Calculated properties

ωB97X-D3(BJ) predicts that the gas-phase ligand exchange Ga(CH3)3 + Al(C2H5)3 → Ga(C2H5)(CH3)2 + Al(C2H5)2(CH3) has a length of the new gallium–carbon bond in the first reaction product of 1.98 Å, a Mayer bond order of the new Ga-C bond in the first product of 0.99, a Hirshfeld stockholder charge on the first product's gallium atom of 0.51 e, an interatomic distance R(Al-C) of the newly created bond in the second product of 1.96 Å, a Mayer bond order between the newly bonded Al and C atoms in the second product of 1.08 and a net charge on Al in the second product from Hirshfeld population analysis of 0.58 e.
ωB97X-D3(BJ) predicts that gaseous GaMe(SiMe3)⁺ (singlet, cation of: methyl(trimethylsilyl)gallium) has a centre-to-ligand Ga–C distance of 1.924 Å, a Ga-Si internuclear distance of 2.432 Å and a carbon–gallium–silicon angle of 180 deg.
ωB97X-D3(BJ) gives gaseous GaMe(SH) (name: methyl(sulfanyl)gallium) a Ga-C internuclear distance of 1.989 Å, a Ga-S internuclear distance of 2.224 Å and a carbon–gallium–sulfur angle of 115 deg.
ωB97X-D3(BJ) predicts that gaseous GaMe2(AsH3) (name: (arsine)dimethylgallium) has a centre-to-ligand Ga–C distance of 1.997 Å, a Ga-As internuclear distance of 2.637 Å, an arsenic–gallium–carbon angle of 101 deg and a C–Ga–C valence angle of 120 deg.
PBE0-D3(BJ) predicts that gaseous GaMe2Cl has a Ga-L bond length (L bound through C) of 1.942 Å, a Ga-L bond length (L bound through Cl) of 2.169 Å, an IAO atomic charge at the Ga centre of 0.92 e and a Bader partial charge on the Ga centre of 1.39 e.
ωB97X-D3(BJ) gives gaseous GaMe2(nBu) (name: butyldimethylgallium) a centre-to-ligand Ga–C distance of 1.979 Å, a smallest C–Ga–C bond angle of 119 deg and a largest ∠C–Ga–C of 122 deg.
ωB97X-D3(BJ) gives gaseous GaMe2(NMe2)⁺ (doublet, cation of: (dimethylamido)dimethylgallium) a centre-to-ligand Ga–C distance of 1.931 Å, a Ga-N internuclear distance of 2.050 Å, a C–Ga–C valence angle of 144 deg and a carbon–gallium–nitrogen angle of 108 deg.
ωB97X-D3(BJ) gives gaseous GaMe3(PH3)⁻ (doublet, anion of: trimethyl(phosphine)gallium) (remark: the ion is at best metastable) a centre-to-ligand Ga–C distance of 2.029 Å, a Ga-P internuclear distance of 2.533 Å, a smallest C–Ga–C bond angle of 112 deg, a largest ∠C–Ga–C of 113 deg, a smallest carbon–gallium–phosphorus angle of 105 deg and a largest angle subtended at Ga by C and P of 109 deg.
ωB97X-D3(BJ) gives gaseous GaEt2 (name: diethylgallium) a centre-to-ligand Ga–C distance of 2.001 Å and a C–Ga–C valence angle of 118 deg.
ωB97X-D3(BJ) gives gaseous GaMe(hfac) (name: (hexafluoroacetylacetonato)(methyl)gallium) a centre-to-ligand Ga–C distance of 1.923 Å, a centre-to-ligand Ga–O distance of 1.804 Å, a smallest carbon–gallium–oxygen angle of 127 deg, a largest angle subtended at Ga by C and O of 128 deg and an O–Ga–O valence angle of 105 deg.
ωB97X-D3(BJ) predicts that gaseous GaMe2(SiMe3)⁻ (doublet, anion of: dimethyl(trimethylsilyl)gallium) has a centre-to-ligand Ga–C distance of 2.037 Å, a Ga-Si internuclear distance of 2.418 Å, a C–Ga–C valence angle of 110 deg and a carbon–gallium–silicon angle of 112 deg.
ωB97X-D3(BJ) predicts that gaseous GaMe(hfac)⁺ (singlet, cation of: (hexafluoroacetylacetonato)(methyl)gallium) has a centre-to-ligand Ga–C distance of 1.910 Å, a centre-to-ligand Ga–O distance of 1.849 Å, a carbon–gallium–oxygen angle of 132 deg and an O–Ga–O valence angle of 96 deg.
ωB97X-D3(BJ) predicts that an intermediate of the gas-phase ligand exchange Ga(CH3)3 + AlI3 → Ga(CH3)2I + Al(CH3)I2 (singlet, with both the old and the new bonds) has a Ga-C bond length (bond that breaks during the reaction) of 2.27 Å, a Ga-C Mayer bond order (bond broken by the reaction) of 0.39, an Al-I bond length (bond that breaks during the reaction) of 2.59 Å, an Al-I Mayer bond order (bond broken by the reaction) of 0.77, a Ga–I distance (bond formed in the reaction) of 2.68 Å and a Mayer bond order of the Ga–I bond formed in the reaction of 0.51.
PBE0-D3(BJ) predicts that gaseous GaEt3(AsH3) has a Ga-L bond length (L bound through C) of 1.986 Å, a Ga-L bond length (L bound through As) of 2.793 Å, an IAO atomic charge at the Ga centre of 0.70 e and a Bader partial charge on the Ga centre of 1.25 e.
ωB97X-D3(BJ) predicts that gaseous Ga(vinyl)2 (name: divinylgallium) has a centre-to-ligand Ga–C distance of 1.974 Å and a C–Ga–C valence angle of 121 deg.
ωB97X-D3(BJ) predicts that gaseous GaMeBr2 (name: dibromo(methyl)gallium) has a Ga-C internuclear distance of 1.944 Å, a centre-to-ligand Ga–Br distance of 2.273 Å, a Br–Ga–Br valence angle of 114 deg, a smallest bromine–gallium–carbon angle of 122 deg and a largest angle subtended at Ga by Br and C of 123 deg.
ωB97X-D3(BJ) predicts that gaseous GaMe2(NH2)⁻ (doublet, anion of: amidodimethylgallium) (remark: the ion is at best metastable) has a centre-to-ligand Ga–C distance of 2.026 Å, a Ga-N internuclear distance of 1.935 Å, a C–Ga–C valence angle of 114 deg and a carbon–gallium–nitrogen angle of 109 deg.
PBE0-D3(BJ) predicts that gaseous GaMe2I has a Ga-L bond length (L bound through C) of 1.945 Å, a Ga-L bond length (L bound through I) of 2.520 Å, an IAO atomic charge at the Ga centre of 0.76 e and a Bader partial charge on the Ga centre of 1.25 e.
ωB97X-D3(BJ) gives gaseous GaMe2(acac) (name: (acetylacetonato)dimethylgallium) a centre-to-ligand Ga–C distance of 1.962 Å, a centre-to-ligand Ga–O distance of 1.957 Å, a C–Ga–C valence angle of 130 deg, a carbon–gallium–oxygen angle of 107 deg and an O–Ga–O valence angle of 93 deg.
ωB97X-D3(BJ) predicts that gaseous GaMeI2 (name: diiodo(methyl)gallium) has a Ga-C internuclear distance of 1.949 Å, a centre-to-ligand Ga–I distance of 2.460 Å, a smallest carbon–gallium–iodine angle of 122 deg, a largest angle subtended at Ga by C and I of 123 deg and an I–Ga–I valence angle of 115 deg.
PBE0-D3(BJ) predicts that gaseous GaMe2(NEtMe) has a Ga-L bond length (L bound through C) of 1.956 Å, a Ga-L bond length (L bound through N) of 1.825 Å, an IAO atomic charge at the Ga centre of 0.89 e and a Bader partial charge on the Ga centre of 1.40 e.
PBE0-D3(BJ) gives gaseous Ga(iBu)Cl2 a Ga-L bond length (L bound through C) of 1.948 Å, a Ga-L bond length (L bound through Cl) of 2.136 Å, an IAO atomic charge at the Ga centre of 0.82 e and a Bader partial charge on the Ga centre of 1.46 e.
ωB97X-D3(BJ) predicts that gaseous GaMeI (name: iodo(methyl)gallium) has a Ga-C internuclear distance of 1.993 Å, a Ga-I internuclear distance of 2.505 Å and a carbon–gallium–iodine angle of 116 deg.
ωB97X-D3(BJ) predicts that an intermediate in the gas-phase ligand-exchange reaction Ga(C2H5)3 + Al(CH3)3 → Ga(C2H5)2(CH3) + Al(C2H5)(CH3)2 (singlet, with both the old and the new bonds) has a Ga-C bond length (bond that breaks during the reaction) of 2.18 Å, a Ga-C Mayer bond order (bond broken by the reaction) of 0.51, an Al-C bond length (bond that breaks during the reaction) of 2.13 Å, an Al-C Mayer bond order (bond broken by the reaction) of 0.62, a Ga–C distance (bond formed in the reaction) of 2.19 Å and a Mayer bond order of the Ga–C bond formed in the reaction of 0.54.